Simulation summary

Compound	Space group	System	Method	Remark	Result
BN	F-43m	defect pair of a N vacancy and a Mg-on-B substitution, charge -2, atom: N with 3 B at 1.49 to 1.51 Å and 1 Mg at 1.90 Å, 1.9 Å from the defect	r2SCAN ΔSCF	such values missed their lab check; the ground state's spin is unsure	core-level N 1s binding-energy shift (relative to the perfect crystal) -2.69 eV; initial-state part of the N 1s shift (relative to the perfect crystal) -2.88 eV; final-state (screening) part of the N 1s shift (relative to the perfect crystal) 0.19 eV
SiO$_{2}$/GaN system (polar GaN orientations)	-	N atom (bonded to 1 Si at 1.77 Å and 3 Ga at 1.94 to 2.00 Å; bonded to the added Si; 1.5 Å into the GaN from the interface at the Ga face (0001) of GaN) at a Ga dangling bond (backed by three N) with Si in place of the Ga (charge +1; spin moment 1 μB; 0.8 Å into the GaN from the interface at the Ga face (0001) of GaN) in a stack	PBEsol ΔSCF on HSE06 geometries	atoms' shifts narrowly missed their lab check; one small model of the interface; the mean of any spin-split line	core-level N 1s binding-energy shift (relative to the same atom without the defect) 0.98 eV